Compound	System	Theory	Remark	Result
OH-terminated anatase TiO$_{2}$(001) (4.7 terminal OH nm⁻²)	O atom (in C2F3O2; bonded to C, and to Ti of the surface) of the adsorbed product of the step OH* + CF3COOH → O2CCF3* + H2O, 0.78 nm⁻² coverage	PBEsol ΔSCF on r²SCAN+rVV10 geometries	its lab check passed, but had no case like this; the real surface's full reconstruction is left out; the product may have lower forms	core-level O 1s binding energy (from the vacuum level of the adsorbate-free surface, calibrated to one measured line) 537.73 eV; core-level O 1s binding-energy shift (relative to the substrate's own line) 2.04 eV
H interstitial near the amorphous Hf$_{0.5}$Zr$_{0.5}$O$_{2}$/amorphous SiO$_{2}$ interface	d = 1.3 Å from interface 1 into a-SiO$_{2}$, bonding: 1 O (q = +1), 1 Si (q = -1)	HSE06	one site in one model; the H stays a proton, with its electrons on the stack's own atoms; its depth differs with its charge; this method missed its lab check	effective correlation energy U (charge 0) -2.83 eV
bare (111) facet of Cu$_{2}$O	reaction Cu(acnac)* + H* (on O) → Cu vacancy holding 1 H + Cu(acnac)(g) (acnac = 4-iminopent-2-en-2-olate) at a top Cu atom (originally bonded to 1 O), 1.24 nm^2 surface supercell	r²SCAN+rVV10	not checked against measurements; its electronic state is in doubt	desorption energy of the etch product 3.15 eV
gaseous Fe(C4H6)(CO)3	name: (butadiene)tricarbonyliron	ωB97X-D3(BJ)	-	zero-point energy 3.166 eV